Simulation summary

Calculations on Cd2SSe in P3m1 with r²SCAN yield a volume per atom of 27 Å3/atom.

Calculations on LiSr4TaNb2O12 in I4/mmm with mBEEF yield a volume per atom of 13 Å3/atom.

Calculations on CoNi3Cu3 in R3m with SevenNet-0 (machine-learned potential) yield a volume per atom of 11 Å3/atom.

Calculations on Ag5Cu in Amm2 with HISS yield a volume per atom of 17 Å3/atom.